Computed values

Crystal	Case	Method	Lattice thermal conductivity within one 100 nm grain (a) [W/(m K)]	Lattice thermal conductivity within one 100 nm grain (b) [W/(m K)]	Lattice thermal conductivity within one 100 nm grain (c) [W/(m K)]
shandite Co3InSnS2	T = 300 K	r²SCAN	4.7	4.7	2.5